Calculations on a surface W atom (bonded to 10 W, and to N of the adsorbate; 0.1 Å above the adsorbate-free surface's top heavy atom; one of 2 alike) beside intact adsorbed NH2 on clean W(110) surface (adsorbate coverage of 0.88 per nm²) with r²SCAN on r²SCAN+rVV10 geometries (remark: at best metastable, as a reacted form is lower) yield a Bader charge on W in the ground state of 0.29 e and an atoms-in-molecules (AIM) charge on W with the core vacancy present and its charge counted of -0.29 e.